Calculated properties

BaZnTi2N4 [P4/nmm]
functional: DFT (r2SCAN)
formation energy: -1.26 eV per atom

Mg3In4Te9 [C2]
functional: r²SCAN+rVV10
formation energy: -0.65 eV per atom

Fe4S3 [P2_1/m]
functional: r²SCAN+rVV10
formation energy: -0.35 eV per atom

BeBP3 [I4_1md]
functional: DFT (r2SCAN)
formation energy: -0.30 eV per atom

Ba4ZnScOsMoO12 [P4/mmm]
functional: r²SCAN+U+rVV10
formation energy: -2.74 eV per atom

TmNiP [P63/mmc]
functional: DFT (r2SCAN)
formation energy: -1.35 eV per atom

TiOs3O8 [Immm]
functional: DFT (r2SCAN)
formation energy: -1.58 eV per atom

CuFeHf2O6 [P-1]
functional: r²SCAN+U
formation energy: -2.78 eV per atom

LaNi2Al5 [Immm]
functional: DFT (r2SCAN)
formation energy: -0.64 eV per atom

Ba3Fe2Sc2GePO5 [I4mm]
functional: DFT (r2SCAN)
formation energy: -2.41 eV per atom

CaTiC [Cmcm]
functional: DFT (r2SCAN)
formation energy: -0.60 eV per atom

Se [P-3m1], without spin polarization
functional: r²SCAN+rVV10
formation energy: 0.19 eV per atom
lab value: Se (amorphous, vitreous): formation enthalpy 5 kJ/mol (298 K, relative to gray Se)

SrTiInSi2 [P2_1/m]
functional: DFT (r2SCAN)
formation energy: -0.56 eV per atom

ZrN2O5 [P-1]
functional: HSE06+D3
formation energy: -1.39 eV per atom

Sc7Si3 [Pnma]
functional: DFT (r2SCAN)
formation energy: -0.59 eV per atom

Bi4Se5 [P-3m1]
functional: r²SCAN+rVV10
formation energy: -0.30 eV per atom

SrAg2F4 [I4/mmm]
functional: r²SCAN+rVV10
formation energy: -2.46 eV per atom

Pt3Zn5Sn2 [P4/mmm]
functional: DFT (r2SCAN)
formation energy: -0.24 eV per atom

ZrTiVO6 [Pna2_1]
functional: r²SCAN+U
formation energy: -3.19 eV per atom

ZrNb2Fe5 [P6_3mc]
functional: DFT (r2SCAN)
formation energy: -0.04 eV per atom

LaYb2N3 [P6_3/mmc]
functional: DFT (r2SCAN)
formation energy: -1.48 eV per atom

K8MgSc6GeS16 [P2/m]
functional: hybrid DFT (HSE06)
formation energy: -1.70 eV per atom

Ga3Bi5 [Pmna]
functional: r²SCAN+rVV10
formation energy: 0.01 eV per atom

Ca2TaTe4 [Immm]
functional: DFT (r2SCAN)
formation energy: -0.98 eV per atom

Na2CuO2 [Cmc2_1]
functional: r²SCAN+U
formation energy: -1.28 eV per atom

Ti4B2N [Pmn21]
functional: DFT (r2SCAN)
formation energy: -1.12 eV per atom

Li5(O2)6 [P2/m]
functional: DFT (r2SCAN)
formation energy: -0.83 eV per atom

YAl3Se6 [P1]
functional: r²SCAN+rVV10
formation energy: -1.28 eV per atom

Rb3SmSb2 [Ibam], without spin polarization
functional: r²SCAN+rVV10
formation energy: -0.78 eV per atom

PtTiF7 [C2/c]
functional: r²SCAN+rVV10
formation energy: -2.60 eV per atom

Cr3As [Pm-3n]
functional: DFT (r2SCAN)
formation energy: 0.07 eV per atom

TiIrO4 [Cmmm]
functional: DFT (r2SCAN)
formation energy: -2.12 eV per atom